First-principles data

At the r2SCAN+rVV10 level, a surface F atom (bonded to Hf; 0.5 Å below the adsorbate-free surface's top heavy atom) beside intact adsorbed ClF3 on fluorinated monoclinic HfO2(-111), with 18.3 F per nm² (coverage 0.76 per nm²) (remark: the surface is metastable, as it has a lower form; partly dissociated, with a bond stretched by over 18%; a bond of the surface opens) shows a F–Hf bond length of 1.91 Å.